When orthorhombic gold oxide (Au2O3) [Fdd2, no. 43] is calculated with DFT-r2SCAN, the powder d_eff is 7.07 pm/V, the largest second-harmonic generation d coefficient for all-parallel polarisations is 12.8 pm/V and the Miller's delta is 0.021 pm/V. When rhombohedral K2O9Si3Ti [R3, no. 146] is calculated with DFT-r2SCAN, the powder d_eff is 1.20 pm/V, the largest second-harmonic generation d coefficient for all-parallel polarisations is 1.78 pm/V and the Miller's delta is 0.204 pm/V.